First-principles data

With r2SCAN+rVV10, we obtain for tetragonal FePt(001) on a tetragonal AlGaAs$_2$(112) [zincblende (110)] substrate (remark: this method failed a lab check: work of separation) a W$_{sep}$ of 2.47 J m-2.